{"compound": "a single Ti adatom on bare NiAl(110)", "method": "r²SCAN+rVV10", "closest Ni separation at the energetically most favourable adsorption site [Å]": 2.36, "adatom height at the lowest-energy site, relative to the outermost atom of the clean surface [Å]": 1.75, "QTAIM (Bader) charge at the minimum-energy site [e]": 0.92, "absolute Hirshfeld spin moment of the adatom at its most stable site [μ_B]": 1.56}
{"compound": "isolated Ag adatom at a close-packed step edge of Ni(100)", "method": "RPBE", "nearest-neighbour distance to Ni at the foot of the step [Å]": 2.67, "AIM atomic charge at the step's foot [e]": 0.00, "Hirshfeld local magnetic moment magnitude at the bottom of the step [μ_B]": 0.03}